Simulation summary

| compound | symmetry | system | functional | remark | result |
|---|---|---|---|---|---|
| wurtzite GaN | P63mc | +3.6% biaxial strain in the (0001) plane | GGA-PBEsol | - | energy relative to the unstrained cell 35.26 meV/atom; mean in-plane stress, positive in tension 12.67 GPa |
| GeSi2O6 | C2, monoclinic | (100) in-plane biaxial strain of +1.6% | GGA-PBEsol | - | energy relative to the unstrained cell 1.261 meV/atom; mean in-plane stress, positive in tension 1.331 GPa |
| Ba2SrTi3O9 | Cmmm, orthorhombic | (001) in-plane biaxial strain of +3% | rigid-ion Morse (force field) | - | energy relative to the unstrained cell 14.26 meV/atom; mean in-plane stress, positive in tension 5.812 GPa |
| ZrS2 | - | atomically thin sheet, under an in-plane biaxial strain of -2% | GFN1-xTB (tight binding) | - | energy relative to the unstrained cell 6.979 meV/atom; mean in-plane stress, positive in tension -1.405 N/m |
| Sn2S3Se | Pmc21, orthorhombic | +2.4% [010] uniaxial strain | SevenNet-l3i5+D3(BJ) (machine-learned potential) | - | energy relative to the unstrained cell 3.625 meV/atom; uniaxial stress, positive in tension 1.984 GPa |
| Y5Pb3 | P63/mcm, hexagonal | (10-10) in-plane biaxial strain of +2% | PET-OMAD-S (machine-learned potential) | - | energy relative to the unstrained cell 7.597 meV/atom; mean in-plane stress, positive in tension 2.072 GPa |
| Al2PAs | R3m, rhombohedral | (0001) in-plane biaxial strain of +3% | MACE-MPA-0 (machine-learned potential) | - | energy relative to the unstrained cell 21.12 meV/atom; mean in-plane stress, positive in tension 4.966 GPa |
| PbSiGe2 | P3m1, trigonal | (0001) in-plane biaxial strain of -1.5% | r²SCAN | doubtful: it includes the strain energy of another functional's geometry | energy relative to the unstrained cell 0.172 meV/atom |
| AlBN2 | R3m | -0.5% biaxial strain in the (0001) plane | DFT-LDA | - | energy relative to the unstrained cell 0.803 meV/atom; mean in-plane stress, positive in tension -3.079 GPa |
| Hf5C2N3 | R-3m, rhombohedral | (0001) in-plane biaxial strain of +2.4% | GGA-PBE | doubtful | energy relative to the unstrained cell 22.35 meV/atom |
| ScZnAlO4 | R3m | -2% biaxial strain in the (0001) plane | rigid-ion Morse (force field) | - | energy relative to the unstrained cell 8.489 meV/atom; mean in-plane stress, positive in tension -6.627 GPa |
| CdHgTe2 | P3m1 | +2.4% uniaxial strain along [1-100] | PET-OMAD-S (machine-learned potential) | - | energy relative to the unstrained cell 2.108 meV/atom; uniaxial stress, positive in tension 0.847 GPa |